First-principles data

Within ωB97X-D3(BJ), gaseous GeMe3(StBu)⁻ (doublet, anion of: (tert-butanethiolato)trimethylgermane) (remark: the ion is at best metastable) is found to have a widest C–Ge–S angle of 158 deg.